Simulation summary

According to r²SCAN+rVV10, SiSe (Cmc21) has a bulk modulus under hydrostatic loading of 23.3 GPa.

According to r2SCAN, Cu1 O1 Y3 (Cmcm, #63) has a bulk modulus under hydrostatic loading of 82.1 GPa.